With r²SCAN+rVV10, we obtain for Ra2LaI2Br5 (P21/m) an average volume per atom of 35.8 A^3/atom.